Formula	Space group	Theory	Average DOS within approximately ±0.4 eV of the Fermi level [states/eV per atom]
Ti₅VAu₂	P4̄m2	vdW-DF3-opt1	0.984